First-principles data

| crystal | case | theory | remark | result |
|---|---|---|---|---|
| CH₃CH₂CHC on the Al/Cu-terminated (101) facet of the θ phase of CuAl₂ | - | r²SCAN+rVV10//rev-vdW-DF2 | the same calculation in rev-vdW-DF2 missed its lab check | reaction energy of formation from gaseous CH₄ and gaseous H₂ 4.21 eV |
| RuH2 adsorbed on Al/Ru-terminated RuAl(110) | - | RPBE//rev-vdW-DF2 | the same calculation in rev-vdW-DF2 missed its lab check; some starts fell apart, so it may be short-lived | E_f relative to Ru(s) and H₂(g) 0.95 eV |
| atomic H adsorbed on Ni-terminated δ-Ni2Si(100) (axes b < a < c) precovered with 5.7 SiCl per nm² | 1.05 nm² cell | RPBE//rev-vdW-DF2 | the same calculation in rev-vdW-DF2 missed its lab check on clean surfaces | energy of formation from H₂(g) -0.06 eV; E_ads − E_ads(clean surface), positive if weaker 0.12 eV |
| CoCl adsorbed on Si-terminated CoSi2(111) precovered with 10.8 H per nm² | 1.12 nm² cell | rev-vdW-DF2 | this method missed its lab check on clean surfaces | formation energy referenced to solid Co and gas-phase HCl and H₂ -1.15 eV; E_ads − E_ads(clean surface), positive if weaker 0.02 eV |
| Ni(EtCp) adsorbed on Ni/Si-terminated NiSi(111) precovered with 1.3 (EtCp) per nm² | 1.54 nm² cell | RPBE//rev-vdW-DF2 | the same calculation in rev-vdW-DF2 missed its lab check on clean surfaces | formation energy referenced to solid Ni and gas-phase CH₄ and H₂ 7.48 eV |
| self-trapped holes (a peroxide at charge +2) in amorphous InGaZnO4 of low density (5.53 g/cm³) | around an O site at the top of the valence band (atoms within a few Å), original neighbours Ga 1.95 Å, Zn 1.97 Å, Zn 2.04 Å, Zn 2.08 Å, Fermi energy at the conduction-band minimum, against the pristine film | HSE06 hybrid DFT | a learned potential made the glass; not checked against measurements, and a related check on crystals missed; one site in one model | defect formation energy E^f[X^q] for q = +2 2.61 eV |
| Cp adsorbed on Rh(100) | - | optB88-vdW//rev-vdW-DF2 | the same calculation in rev-vdW-DF2 missed its lab check | reaction energy of formation from gaseous CH₄ and gaseous H₂ 3.24 eV |
| CH₂C(CH₂)NCHC on Si-precovered (15.6 nm⁻²), Si-terminated NiSi₂(111) | 1.15 nm² of surface per periodic cell | rev-vdW-DF2 | this method missed its lab check on clean surfaces; the surface itself rearranges | formation energy referenced to gas-phase CH₄, NH₃ and H₂ 6.62 eV; E_ads − E_ads(clean surface), positive if weaker 0.55 eV |
| Cl interstitial in 1:3:2 (In:Ga:Zn) amorphous In-Ga-Zn oxide | site where it sits as a chloride ion in charge state -1, Cl bonded to two Ga atoms at 2.35 and 2.55 Å, E_F at the CBM, relative to ½Cl₂ | r2SCAN meta-GGA | a learned potential made the glass; not checked against measurements; one site in one model; includes a lasting rearrangement of the glass | defect formation energy E^f[X^q] for q = -1 -1.25 eV |
| CHNH2 adsorbed on Si-terminated Mo5Si3(110) | - | rev-vdW-DF2 | this method missed its lab check | formation energy referenced to gas-phase CH₄, NH₃ and H₂ 0.77 eV |
| CHCHCC adsorbed on Al/Cu-terminated η2-CuAl(001) (axes b < c < a) | - | optB88-vdW//rev-vdW-DF2 | the same calculation in rev-vdW-DF2 missed its lab check | reaction energy of formation from gaseous CH₄ and gaseous H₂ 5.82 eV |
| interstitial H near the interface of SiO2 on the polar faces of GaN | 4.8 Å into the GaN from interface 2, the N face, (000-1), of GaN against SiO2, bonded to 1 N at charge +1, bonded to 3 Ga at charge -1, Fermi level at the VBM of GaN, against H2 molecules | HISS | one site in one model; not checked against measurements | E^f (q = +1) -1.05 eV; E^f (q = 0) 3.14 eV; E^f (q = -1) 5.51 eV |